monoclinic Br3 Cl2 I1 Rb6 (C2) by MACE-MPA-0 (machine-learned potential) => polycrystalline shear wave velocity 1.427 km/s, elastic Debye temperature θ<sub>D</sub> 135.9 K
NaAgPbSnCl6 (R3) by DFT-PBEsol => polycrystalline shear wave velocity 1.099 km/s, elastic Debye temperature θ<sub>D</sub> 123.2 K
triclinic As1 B2 K6 P3 (P1) by MACE-MPA-0 (machine-learned potential) => polycrystalline shear wave velocity 2.095 km/s, elastic Debye temperature θ<sub>D</sub> 225.3 K
ZrGeO4 (Cmmm) by DFT-PBEsol => polycrystalline shear wave velocity 4.396 km/s, elastic Debye temperature θ<sub>D</sub> 654.2 K
monoclinic Ca2 Pb1 Se1 Sr1 Te3 (Pm) by PET-MAD-S 1.6 (machine-learned potential) => polycrystalline shear wave velocity 2.132 km/s, elastic Debye temperature θ<sub>D</sub> 219.9 K
LuSc2In2N5 (Imm2) by DFT-PBEsol => polycrystalline shear wave velocity 3.914 km/s, elastic Debye temperature θ<sub>D</sub> 563.1 K
monoclinic Co3 Ni8 Pd1 (C2/m) by EAM (force field) => polycrystalline shear wave velocity 2.799 km/s, elastic Debye temperature θ<sub>D</sub> 415.5 K
orthorhombic Co2 Ge1 Si1 Y2 (Imma) by PET-OMat-S (machine-learned potential) => polycrystalline shear wave velocity 2.926 km/s, elastic Debye temperature θ<sub>D</sub> 369.9 K
ZrTi3Ag4In4 (P-43m) by DFT-PBEsol => polycrystalline shear wave velocity 2.202 km/s, elastic Debye temperature θ<sub>D</sub> 267.7 K
orthorhombic Al5 As3 P1 Sb1 (Imm2) by DFT-PBEsol => polycrystalline shear wave velocity 3.230 km/s, elastic Debye temperature θ<sub>D</sub> 373.7 K
orthorhombic Cs4 K2 Rb2 S3 Se1 (Fmm2) by HISS => polycrystalline shear wave velocity 1.359 km/s, elastic Debye temperature θ<sub>D</sub> 130.8 K
orthorhombic Co2 V3 Zr1 (Fmm2) by DFT-PBEsol => polycrystalline shear wave velocity 2.463 km/s, elastic Debye temperature θ<sub>D</sub> 348.2 K
orthorhombic Al1 As1 Ga1 Sb1 (Pmc2<sub>1</sub>) by DFT-PBEsol => polycrystalline shear wave velocity 2.664 km/s, elastic Debye temperature θ<sub>D</sub> 299.0 K
monoclinic Ag2 Al2 S1 Se1 Te2 (C2) by DFT-PBEsol => polycrystalline shear wave velocity 1.778 km/s, elastic Debye temperature θ<sub>D</sub> 200.7 K
monoclinic Al1 Lu1 O8 Ta2 (P2/m) by DFT-PBEsol => polycrystalline shear wave velocity 3.470 km/s, elastic Debye temperature θ<sub>D</sub> 511.5 K
orthorhombic Fe3 Hf2 Ru3 Si3 Zr1 (Imm2) by DFT-PBEsol => polycrystalline shear wave velocity 3.252 km/s, elastic Debye temperature θ<sub>D</sub> 453.8 K